CoSb2-type rhodium diphosphide, at 300 K / r²SCAN / median MFP of heat-carrying phonons: 160 nm / median phonon group velocity (heat-carrying modes): 4.0 km s⁻¹ / median τ of heat-carrying phonons: 35 ps
Gd4Al4O11 in Pm, at 600 K / r²SCAN / median MFP of heat-carrying phonons: 30 nm / median phonon group velocity (heat-carrying modes): 3.1 km s⁻¹ / median τ of heat-carrying phonons: 8.3 ps
rhombohedral Rb2TiTeO6 in R3, no. 146, at 300 K / r²SCAN / median MFP of heat-carrying phonons: 23 nm / median phonon group velocity (heat-carrying modes): 2.7 km s⁻¹ / median τ of heat-carrying phonons: 8.2 ps
orthorhombic Ba2FeInO5 in Imma, no. 74, at 300 K / r2SCAN+U / median MFP of heat-carrying phonons: 15 nm / median phonon group velocity (heat-carrying modes): 2.5 km s⁻¹ / median τ of heat-carrying phonons: 5.7 ps